Task: estimate the r2SCAN+rVV10 result for Ba3Pt (space group Cmcm).
Answer: unscreened Drude ħω_p 1.79 eV, lowest plasmon frequency 7.33 eV, −ε1/ε2 at 633 nm 0.49, solar absorptance at zero transmittance 47 %, visible light transmittance of a 10 nm film 49 % and width of the hyperbolic region 0.00 eV

Q: What does r²SCAN give for ZrPdAs (space group P-62m)?
A: The unscreened Drude ħω_p is 2.63 eV, the unscreened plasma energy (minimum over polarisation directions) is 2.17 eV, the lowest plasmon frequency is 18.57 eV, the solar absorptance at zero transmittance is 51 %, the visible light transmittance of a 10 nm film is 24 % and the width of the hyperbolic region is 0.00 eV.

Q: What does r²SCAN give for Rh₈Pd (space group I4/mmm)?
A: The unscreened Drude ħω_p is 7.22 eV, the unscreened plasma energy (minimum over polarisation directions) is 7.14 eV, the lowest plasmon frequency is 8.90 eV, the −ε1/ε2 at 633 nm is 1.3, the solar absorptance at zero transmittance is 16 % and the visible light transmittance of a 10 nm film is 11 %.

Task: estimate the r²SCAN result for Ca2RhPt3Ga4 (space group P-4m2).
Answer: unscreened Drude ħω_p 4.37 eV, unscreened plasma energy (minimum over polarisation directions) 3.80 eV, lowest plasmon frequency 13.50 eV, −ε1/ε2 at 633 nm 0.48, solar absorptance at zero transmittance 35 % and visible light transmittance of a 10 nm film 27 %

Q: What does r2SCAN+rVV10 give for BaAg₂BiAs (space group P4/nmm)?
A: The unscreened Drude ħω_p is 4.39 eV, the unscreened plasma energy (minimum over polarisation directions) is 1.11 eV, the lowest plasmon frequency is 11.51 eV, the solar absorptance at zero transmittance is 50 %, the visible light transmittance of a 10 nm film is 34 % and the width of the hyperbolic region is 0.73 eV.

Task: estimate the r²SCAN result for Sc₄IrCu₂Ga (space group R3̄m).
Answer: unscreened Drude ħω_p 3.96 eV, unscreened plasma energy (minimum over polarisation directions) 3.77 eV, lowest plasmon frequency 13.48 eV, solar absorptance at zero transmittance 46 %, visible light transmittance of a 10 nm film 36 % and width of the hyperbolic region 0.00 eV

Q: What does r²SCAN give for PtSbS (space group Pca2₁)?
A: The unscreened Drude ħω_p is 2.33 eV, the unscreened plasma energy (minimum over polarisation directions) is 1.67 eV, the lowest plasmon frequency is 18.39 eV, the solar absorptance at zero transmittance is 54 %, the visible light transmittance of a 10 nm film is 32 % and the width of the hyperbolic region is 0.16 eV.

Task: estimate the r²SCAN result for Y₂PdCuAl₄ (space group Amm2).
Answer: unscreened Drude ħω_p 3.30 eV, unscreened plasma energy (minimum over polarisation directions) 2.27 eV, lowest plasmon frequency 14.65 eV, −ε1/ε2 at 633 nm 0.00, solar absorptance at zero transmittance 43 % and visible light transmittance of a 10 nm film 20 %

Q: What does r²SCAN give for Nb₃RuIr₂ (space group Cmmm)?
A: The unscreened Drude ħω_p is 7.17 eV, the unscreened plasma energy (minimum over polarisation directions) is 6.89 eV, the lowest plasmon frequency is 12.95 eV, the solar absorptance at zero transmittance is 35 %, the visible light transmittance of a 10 nm film is 11 % and the width of the hyperbolic region is 0.00 eV.

Task: estimate the r2SCAN+rVV10 result for Ba₄Pt₂Cl (space group R3̄m).
Answer: unscreened Drude ħω_p 2.38 eV, unscreened plasma energy (minimum over polarisation directions) 1.06 eV, lowest plasmon frequency 5.99 eV, −ε1/ε2 at 633 nm 0.26, solar absorptance at zero transmittance 61 % and visible light transmittance of a 10 nm film 75 %

Task: estimate the r²SCAN result for SrPd3Ga4 (space group P4/mmm).
Answer: unscreened Drude ħω_p 6.03 eV, unscreened plasma energy (minimum over polarisation directions) 4.00 eV, lowest plasmon frequency 12.53 eV, −ε1/ε2 at 633 nm 1.1, solar absorptance at zero transmittance 26 % and visible light transmittance of a 10 nm film 31 %

Task: estimate the r²SCAN result for Ti3PdO (space group I4/mcm).
Answer: unscreened Drude ħω_p 2.92 eV, unscreened plasma energy (minimum over polarisation directions) 2.54 eV, lowest plasmon frequency 8.68 eV, −ε1/ε2 at 633 nm 0.02, solar absorptance at zero transmittance 43 % and visible light transmittance of a 10 nm film 25 %